Computed values

Ba4InNbO8 [C2/m], at 3 GPa / GLLB-SC / m_h* (harmonic average over directions): 1.780 m_0
orthorhombic HgGa₂S₄ [Ama2] / PBE+D3 / m_h* (harmonic average over directions): 0.424 m_0